According to LDA, perovskite KTaO3 ((001) film at +1% biaxial strain, space group Amm2, pseudocubic axes a ≤ b) (remark: the same calculation in PBEsol on the r2SCAN+rVV10 structure missed its lab check) has a clamped-ion permittivity ε_∞,a of 5.44, a high-frequency dielectric constant along b of 5.45 and an ε_∞ along c of 5.47.
At the HSE level, a vacancy of O next to a vacancy of Zr in monoclinic ZrO2 [P21/c] (charge -3, spin 1/2, on the O site with 3 Zr at a mean 2.09 Å, about C1 symmetry, nucleus: Zr with 7 O at 2.06 to 2.28 Å, 3.39 Å from the atom with the most spin) (remark: not checked against measurements) shows a ⁹¹Zr quadrupole coupling constant C_Q of -26.0 MHz and an asymmetry parameter of the electric-field-gradient (EFG) tensor of 0.24.
At the transition-state theory on r2SCAN+rVV10 level, the reaction Ru(tmm)(CO)3 → Ru(tmm)(CO)2* + CO (Ru(tmm)(CO)3 = tricarbonyl(trimethylenemethane)ruthenium) at a full inhibitor layer of pyridine (bound by pyridine + H* → C5H6N*; 1.4 per nm²) on amorphous TiO₂ with 4.1×10¹⁴ OH/cm² (1.46 nm² cell, gas at 10 Pa) (remark: not checked against measurements; one patch of a glass that a learned potential made; the reference layer relaxed to a lower form; the separated products may be too high; with estimated vibrations) shows an Arrhenius activation energy for desorption of the gaseous product at 250 °C of 0.18 eV, a lg(A/s⁻¹), desorption of the gaseous product, T = 250 °C of 14.3 and a common logarithm of k_des in s⁻¹ for the volatile product at 250 °C of 12.6.
According to ωB97M-V/SMD//B3LYP-D4, the aqueous reaction Si(OCH3)3(CH2OC(O)(C(CH3)(=CH2))) + H2O → Si(OH)(OCH3)2(CH2OC(O)(C(CH3)(=CH2))) + CH3OH (undissociated molecules at 1 mol/L in pure water, no explicit solvent) (remark: checked against only a few measurements) has a Gibbs free energy change for the reaction at 25 °C of -13.8 kJ mol⁻¹ and an electronic reaction energy ΔE of -2.2 kJ mol⁻¹.